Formula & Symmetry & System & Theory & Remark & Result \\
\hline
Ge2 Si1 & Imm2 & -4.5% uniaxial strain along [001], other dimensions held & Tersoff (force field) & - & E_strain 20.07 meV/atom; longitudinal stress in uniaxial tension (+) or compression (−) -6.697 GPa \\
SnGe2STe2 & P3m1 & at 1 GPa & r²SCAN & - & min. optical phonon freq. at Γ (imag. as negative) 51.80 cm^-1; isotropic average of the lattice thermal conductivity tensor at 300 K 1.826 W/(m K); lattice thermal conductivity perpendicular to the c axis at 300 K 2.235 W/(m K); lattice thermal conductivity κL along c at 300 K 1.007 W/(m K); average lattice thermal conductivity of the isotopically pure crystal at 300 K 1.848 W/(m K) \\
Ca1 H1 O2 V1 & P4/mmm & - & PBEsol & not the ground state; doubtful & formation energy per atom -2.05 eV/atom \\
CrWCl5F & P1 & - & PBEsol & not the ground state & formation energy per atom -1.04 eV/atom \\
Co1 Fe1 Mg1 Sc3 & I4/mmm & - & HISS & - & calculated band gap 0.00 eV \\
Ga1 In2 N1 Sb2 & P3m1 & +1.5% biaxial strain in the (11-20) plane & PBEsol & - & electron-phonon interaction constant lambda 0.522; electron mean free path (EMFP) at 300 K 4.652 nm \\
Bi1 Mg4 N6 P1 & Cm & - & PET-OMat-S+D3(BJ) (machine-learned potential) & - & compression modulus 125 GPa \\
BaZnGa3 & I4mm & - & r²SCAN+SOC & - & volume per atom 22.1 Å3/atom \\
Al1 Bi1 Ga2 P2 & Imm2 & - & PBEsol & doubtful: the gap is so narrow that the bands may be crossed or inverted & calculated lowest direct bandgap 0.050 eV \\
Ga4 S1 Se2 Te3 & P1 & - & BLYP & doubtful: it includes the strain energy of another functional's geometry & formation energy per atom -0.43 eV/atom \\
Ir1 O4 Tl4 & C2/m & - & MACE-MPA-0 (machine-learned potential) & doubtful: it relaxed to a cell whose proportions differ from the given one's by over 8% & compression modulus 16 GPa \\
Al1 As2 In3 Sb2 & Pmm2 & - & evGW0@r²SCAN & - & calculated lowest direct bandgap 0.563 eV \\
Al1 Cd1 In1 Te4 & I-4 & on the lattice of ZnInAlTe4 & PBEsol & - & calculated band gap 0.94 eV \\
Pd1 Ti2 Zr1 & P4/mmm & - & r²SCAN & - & unit-cell edge length a 3.172 Å; c 7.037 Å; density 6.881 g/cm^3; mean NN distance 2.795 Å \\
Ba3 Y1 & P4/mmm & - & r²SCAN & doubtful & average electron speed at the Fermi level 2.429 10⁵ m/s \\
Mo1 Ni5 & Cmmm & at 8 GPa & PBEsol & without LO-TO splitting & maximum zone-center phonon frequency (no LO-TO splitting) 294 cm^-1 \\
CaNiSn3 & I4mm & - & PBEsol & - & min. optical phonon freq. at Γ (imag. as negative) 61.90 cm^-1; ab-plane electron-phonon resistivity at 300 K 22.66 uOhm cm; c-axis resistivity due to electron-phonon scattering at 300 K 28.59 uOhm cm; electron-phonon interaction constant lambda 0.377; electron mean free path (EMFP) at 300 K 8.589 nm \\
C3 Ge1 Si4 & Pmm2 & +2% biaxial strain in the (001) plane, other dimensions held & r²SCAN+SOC & doubtful & E_strain 11.46 meV/atom \\
TiZr3Ga2 & Fmm2 & - & PBEsol & - & electron-phonon resistivity at 300 K 46.4 uOhm cm \\
Pt4 S2 Se5 Te1 & P3m1 & - & r²SCAN+rVV10 & doubtful: it includes the strain energy of another functional's geometry & formation energy per atom -0.43 eV/atom \\
As3 Sc4 Te1 & Cmmm & - & optB86b-vdW & doubtful: it includes the strain energy of another functional's geometry & formation energy per atom -1.39 eV/atom \\
MgSnN₂ (magnesium tin nitride) & P3m1 & - & PET-OMAD-S (machine-learned potential) & - & elastic tensor component C44 49.82 GPa; ν_VRH 0.289; polycrystalline longitudinal sound velocity 6.307 km/s; shear sound speed (polycrystalline) 3.434 km/s; Debye temperature ΘD from the average sound velocity 472.6 K \\
Ba2 Hf1 Se4 & I4/mmm & +1.5% biaxial strain in the (001) plane & PET-OMAD-S+D3(BJ) (machine-learned potential) & - & E_strain 5.010 meV/atom; average in-plane stress (tensile positive) 1.763 GPa \\
Ag1 Al1 O4 Zn2 & I-42m & - & PBEsol & - & elastic tensor component C33 144.7 GPa; elastic tensor component C44 31.31 GPa; ν_VRH 0.404; polycrystalline longitudinal sound velocity 5.575 km/s; shear sound speed (polycrystalline) 2.241 km/s; Debye temperature ΘD from the average sound velocity 329.5 K \\